DFT results

| Formula | Case | Functional | Remark | Mo 3d core-electron binding energy shift (ΔCEBE) relative to the pristine lattice [eV] |
|---|---|---|---|---|
| 2H-molybdenum disulfide | Mo-site Ti (TiMo), 2H polytype, at the measured lattice, charge 0, atom: Mo with 6 S at 2.39 to 2.40 Å, 3.2 Å from the defect | HSE06 ΔSCF on r2SCAN geometries | such values missed their lab check, which had only other elements | -0.28 |